Task: estimate the ωB97X-D3(BJ) result for gaseous Zn(NMe2) (name: (dimethylamido)zinc).
Answer: net atomic charge of zinc in the Hirshfeld scheme 0.29 e, Hirshfeld charge on the NMe2 ligand -0.29 e, Zn Hirshfeld spin population 0.85 and Hirshfeld spin on the dimethylamide ligand 0.15

Task: estimate the r²SCAN result for an O atom (bonded to 1 In and 2 Zn; 3.10 Å from the defect) at interstitial H (charge +1; as a hydroxyl; nearest metals In at 2.6 Å, In at 2.7 Å, Zn at 3.0 Å, Zn at 3.6 Å and Zn at 3.8 Å) in amorphous InGaZnO4 of low density (4.75 g/cm³) (remark: such values missed their lab check; a learned potential made the glass).
Answer: C_Q(¹⁷O) 4.68 MHz and quadrupolar asymmetry 0.50

Q: What does r2SCAN+rVV10 give for one CO molecule on free-standing graphene with a six-atom hole (one ring) whose 6 rim atoms are replaced by N (in its physisorption well)?
A: The O-C bond length in the molecule is 1.135 Å, the max. atomic displacement (sheet) is 0.01 Å and the net magnetic moment is 0.00 Bohr magnetons.

Q: What does RPBE//rev-vdW-DF2 give for the (101) surface of NiSi in Pnma (outer planes as cut: Si/Si/Ni2/Ni at depths of 0.0/0.6/0.8/2.2 Å, axes: 5.2 × 3.4 × 5.6 Å) (remark: not checked against measurements)?
A: The surface energy γ is 1.62 J m-2.

Q: What does harmonic transition-state theory on optB88-vdW//rev-vdW-DF2 give for the bond-breaking step that turns adsorbed SiH₃I into adsorbed SiH₂I plus hydrogen adatom on Co/Si-terminated CoSi(100) (remark: the same calculation in rev-vdW-DF2 missed its lab check on barriers; it probably has a faster way to split)?
A: The log10 of the forward rate constant in s⁻¹ at 200 °C is 10.3, the log10 of the forward rate constant in s⁻¹ at 300 °C is 10.8, the log10 of the forward rate constant in s⁻¹ at 400 °C is 11.2, the log10 of the reverse rate constant in s⁻¹ at 300 °C, per site at unit coverages is 9.7 and the base-10 logarithm of the reactive sticking coefficient at 300 °C is 0.0.

Q: What does RPBE//rev-vdW-DF2 give for SiHF₂* dissociation to SiHF* + F* at the (211) surface of rhodium (remark: not checked against measurements)?
A: The reaction energy at infinite separation of the adsorbed species is 0.14 eV.

Task: estimate the PBEsol + Boltzmann transport result for Cu₂ScSi₂ in I4/mmm (remark: the same calculation in r2SCAN missed its lab check).
Answer: ρa(295 K), phonon-limited 9.11 uOhm cm, ρph along the c axis at 295 K 10.1 uOhm cm and direction-averaged phonon-limited resistivity at 295 K 9.41 uOhm cm

Q: What does scalar-relativistic ωB97M-V give for an isolated system of one neutral nickel atom and one neutral cadmium atom (collision: head-on, energy: CM frame, electronic state: lowest found) (remark: not checked against measurements)?
A: The r_min at 1000 eV is 0.613 Å and the r_min at 3000 eV is 0.4422 Å.